Simulation summary

Task: estimate the PBE result for FeAl (space group Pm-3m).
Answer: lattice constant a 2.874 Å, density 5.795 g/cm³, mean distance to the nearest neighbour 2.489 Å, shortest distance from Al to its first shell of neighbours 2.489 Å and longest distance from Al to its first shell of neighbours 2.489 Å
When FeAl (Pm-3m) is measured, a = 2.908 Å (CsCl type, powder diffraction) and the density is 5.56 g/cm³.